Simulation summary

W2STe3 (space group P-3m1) by rev-vdW-DF2 (remark: doubtful: the gap is so narrow that the bands may be crossed or inverted) => theoretical bandgap 0.02 eV
Ga2AlAsSb2 (space group Imm2) by optB88-vdW => theoretical bandgap 0.00 eV
Cu2ZnO4 (space group I4_1/a), -1% (110) biaxial strain by WC => theoretical bandgap 0.00 eV
La2ScAlO6 (space group P4/mmm), at 10 GPa by GW (G0W0@PBE) => theoretical bandgap 4.12 eV
Ca3In2Sb4 (space group Pnnm) by GGA-PBEsol => theoretical bandgap 0.00 eV
ordered ZnSi0.5Ge0.5N2 (space group Pc) by LDA => theoretical bandgap 2.94 eV
ordered InAs0.5P0.5 (space group P-4m2) by LDA (remark: doubtful: the gap is so narrow that the bands may be crossed or inverted) => theoretical bandgap 0.09 eV
SnBi2Sb2Te7 (space group P-3m1), at 1 GPa by HSE06@PBE (remark: doubtful: the step to a band edge, which was taken from another method's bands, may not hold here) => theoretical bandgap 0.24 eV